optB88-vdW//rev-vdW-DF2 run on reaction Ru(cymene)(tmm)* → Ru(cymene)* + tmm* on Ru(0001), cymene: p-cymene, tmm: trimethylenemethane (remark: this method puts whole depositions too far uphill) finished: reaction energy (each species adsorbed separately) = -3.09 eV